[r²SCAN] TiAg6F12 [R-3, no. 148]: elastic stiffness constant C11 = 73.0 GPa, elastic stiffness constant C12 = 53.4 GPa, elastic stiffness constant C13 = 53.8 GPa, elastic stiffness constant C33 = 86.2 GPa, elastic stiffness constant C44 = 7.1 GPa, elastic stiffness constant C14 = 0.0 GPa
[r²SCAN] TiMo2 [I4/mmm]: elastic stiffness constant C11 = 400 GPa, elastic stiffness constant C12 = 98.3 GPa, elastic stiffness constant C13 = 124 GPa, elastic stiffness constant C33 = 339 GPa, elastic stiffness constant C44 = 66.6 GPa, elastic stiffness constant C66 = 66.9 GPa
[r²SCAN] Mg4Pt5Sn6 [R3m]: elastic stiffness constant C11 = 151 GPa, elastic stiffness constant C12 = 78.9 GPa, elastic stiffness constant C13 = 79.3 GPa, elastic stiffness constant C33 = 152 GPa, elastic stiffness constant C44 = 34.3 GPa, elastic stiffness constant C14 = -1.3 GPa
[r²SCAN] Zn6Nb2Ti [P6/mmm, no. 191]: elastic stiffness constant C11 = 264 GPa, elastic stiffness constant C12 = 77.3 GPa, elastic stiffness constant C13 = 78.2 GPa, elastic stiffness constant C33 = 241 GPa, elastic stiffness constant C44 = 99.8 GPa
[r2SCAN+U] SnSc2CoO6 [R3, no. 146]: elastic stiffness constant C15 = -4.0 GPa
[r²SCAN] Ga2Zn7 [P-31m, no. 162]: elastic stiffness constant C11 = 86.1 GPa, elastic stiffness constant C12 = 68.4 GPa, elastic stiffness constant C13 = 81.3 GPa, elastic stiffness constant C33 = 105 GPa, elastic stiffness constant C44 = 40.5 GPa, elastic stiffness constant C15 = -17.6 GPa
[r²SCAN] SrZr4P6O24 [R-3, no. 148]: elastic stiffness constant C15 = -1.5 GPa
[r²SCAN] LaIrAl4 [Cmcm]: elastic stiffness constant C11 = 190 GPa, elastic stiffness constant C12 = 37.5 GPa, elastic stiffness constant C13 = 73.8 GPa, elastic stiffness constant C22 = 157 GPa, elastic stiffness constant C23 = 48.8 GPa, elastic stiffness constant C33 = 148 GPa
[r²SCAN] CuMnGaSe3 [Cm]: elastic stiffness constant C46 = -6.0 GPa
[r²SCAN] Ti2AgSe4 [P2/m, no. 10]: elastic stiffness constant C46 = 1.8 GPa
[r2SCAN+rVV10] Nb2TlPS10 [Pc, no. 7]: elastic stiffness constant C44 = 16.9 GPa, elastic stiffness constant C55 = 16.8 GPa, elastic stiffness constant C66 = 8.9 GPa, elastic stiffness constant C15 = 1.0 GPa, elastic stiffness constant C25 = 2.0 GPa, elastic stiffness constant C35 = -16.7 GPa
[r²SCAN] Zn2AgLa3 [P4/mmm, no. 123]: elastic stiffness constant C11 = 70.6 GPa, elastic stiffness constant C12 = 44.7 GPa, elastic stiffness constant C13 = 40.2 GPa, elastic stiffness constant C33 = 66.6 GPa, elastic stiffness constant C44 = 30.1 GPa, elastic stiffness constant C66 = 32.8 GPa